Formula, Space group, Case, Method, Remark, Result, experimental value
HfGa2-type TiAl2, -, +3% biaxial strain in the (001) plane, GGA-PBEsol, -, "D(E) averaged from about 0.4 eV below to about 0.4 eV above EF 0.477 states/eV per atom; energy relative to the unstrained structure 19.10 meV per atom; average in-plane normal stress (+ tensile, − compressive) 6.228 GPa", -
WTiO4, #109, -, r2SCAN meta-GGA, -, D(E) averaged from about 0.4 eV below to about 0.4 eV above EF 0.514 states/eV per atom, -
Fe5CoAl2, Pbam, -, GGA-PBEsol, -, D(E) averaged from about 0.4 eV below to about 0.4 eV above EF 0.807 states/eV per atom; spin polarisation in the vicinity of the Fermi level -37.25 %; maximum atom-resolved spin moment 2.455 μB, -
Ni7Zn3, #12, spins alternating (010) planes, GGA-PBEsol, doubtful: a label or description may not fit the structure that was computed, D(E) averaged from about 0.4 eV below to about 0.4 eV above EF 1.147 states/eV per atom; maximum atom-resolved spin moment 0.256 μB; E − E(FM start) 3.29 meV per Ni atom, -
FeSn2, #70, spins ferromagnetic, DFT-LDA, -, D(E) averaged from about 0.4 eV below to about 0.4 eV above EF 0.794 states/eV per atom; spin polarisation in the vicinity of the Fermi level -29.02 %; maximum atom-resolved spin moment 1.683 μB, "FeSn2 (tetragonal, I4/mcm): ordered moment 1.6 μB (for Fe, neutron diffraction)"
Y9ZnGa2, #65, -, HSE06 hybrid DFT, -, D(E) averaged from about 0.4 eV below to about 0.4 eV above EF 0.887 states/eV per atom, -
Pt4S5Te3, #6, -, rev-vdW-DF2, -, D(E) averaged from about 0.4 eV below to about 0.4 eV above EF 0.313 states/eV per atom, -
Bi2Sn3As6, #160, -, GGA-PBEsol, -, D(E) averaged from about 0.4 eV below to about 0.4 eV above EF 0.282 states/eV per atom, -